monoclinic SrCa₂LaMnFeNb₂O₁₂ (Cc, no. 9) | r²SCANh | volume: 12.5 Å³ per atom
cubic intermetallic Ti₄MoOs₃ (Im3̄m, no. 229) | DFT-r2SCAN | volumetric mass density: 12.02 g/cm³ | decomposition energy ΔEd (compound minus competing phases): 15 meV atom⁻¹ | cohesive energy: 6.68 eV per atom | total density of states (TDOS) at EF: 0.62 per eV per atom
Ba5NiO2 (C2/m) | DFT-r2SCAN | volume: 44.9 Å³ per atom
tetragonal zinc zirconium oxide (Zn₂ZrO₄) (P4₁22, no. 91) | DFT-r2SCAN | volumetric mass density: 5.74 g/cm³ | decomposition energy ΔEd (compound minus competing phases): 92 meV atom⁻¹ | cohesive energy: 5.30 eV per atom
Ba3LaCuAs4 (P2/c), no spin | DFT-r2SCAN | E_f: -1.23 eV per atom
Hg6Ti2VS6 (R-3) | DFT-r2SCAN (remark: the magnetic order is undecided) | magnetization M: 0.09 μB per atom
tetragonal intermetallic Co₃Cu₅Be₂ (P4/mmm, no. 123) | DFT-r2SCAN | calculated band-gap energy: 0.00 eV
monoclinic manganese iron oxide (Mn₃Fe₉O₁₆) (Pm, no. 6) | r²SCAN+U | volumetric mass density: 4.97 g/cm³ | decomposition energy ΔEd (compound minus competing phases): 4 meV atom⁻¹